Computed values

[DFT (r2SCAN)] NbNi4Rh (F-43m): unscreened Drude plasma frequency ħω_p = 2.88 eV, lowest volume plasmon energy E_p = 9.48 eV, localized surface plasmon resonance quality factor −ε_1/ε_2 at 633 nm = 0.17, solar absorptance at zero transmittance = 34 %, fraction of daylight transmitted by a 10-nm-thick film = 13 %, mean imaginary dielectric constant ε₂ due to interband transitions at wavelengths of 800 to 2500 nm = 68
[DFT (r2SCAN)] EuMgPd (Pnma): free-carrier plasma frequency = 3.52 eV, rms electron group velocity at E_F = 4.39 ×10⁵ m/s, ρ·λ = 19.3 ×10⁻¹⁶ Ω m², lowest plasma frequency ω_p = 2.98 eV, maximum plasma frequency = 3.91 eV, resistivity–mean free path product along the best axis = 15.6 ×10⁻¹⁶ Ω m²
[DFT (r2SCAN)] Sr2Cu4AgSb3 (P-4m2): ε_2^inter(3 eV) = 13, ε_2^inter(5 eV) = 6.6
[DFT (r2SCAN)] Sr3Zn9In2 (Immm): R at λ = 450 nm = 67 %, R at λ = 550 nm = 69 %, R at λ = 633 nm = 68 %, R at λ = 650 nm = 69 %
[DFT (r2SCAN)] Zn8As5P (F-43m): CIELAB lightness L* = 63, color coordinate a* = -4, CIELAB b* = -9, CIELAB chroma = 9
[r²SCAN+U] Na2PbCuF6 (P21/c): magnitude of the Cu spin magnetic moment with spin-orbit coupling = 0.80 μB
[r²SCAN+rVV10] C2H8Ag2ClN5O3S2 (P-1): ΔE(VB1–VB2) = 0.07 eV
[DFT (r2SCAN)] Y3ScSe4 (Cmmm): bulk modulus K = 85 GPa
[DFT (r2SCAN)] Hf2Ni2Ir (P4/mbm): ε_2^inter(3 eV) = 16, ε_2^inter(5 eV) = 12
[r²SCAN+rVV10] TlNpBr6 (C2/m): theoretical smallest valence-to-conduction band separation at the same k-point = 0.87 eV, theoretical energy gap including spin-orbit interaction = 0.59 eV
[r²SCAN+rVV10] KYGa2I6 (R3): K 3p electron count per atom (filled states) = 6.0, mean energy of the filled potassium 3p states measured from the valence band edge = -14.05 eV, Y 4d electron count per atom (filled states) = 1.8, Ga 4s electron count per atom (filled states) = 1.9, mean energy of the filled gallium 4s states measured from the valence band edge = -3.83 eV, Ga 4p electron count per atom (filled states) = 1.1
[DFT (r2SCAN)] stillwellite-type lead borophosphate: Pb 6s electron count per atom (filled states) = 1.9, mean energy of the filled lead 6s states measured from the valence band edge = -4.77 eV, Pb 6p electron count per atom (filled states) = 0.7, mean energy of the filled lead 6p states measured from the valence band edge = -3.63 eV, B 2p electron count per atom (filled states) = 1.1, mean energy of the filled boron 2p states measured from the valence band edge = -6.44 eV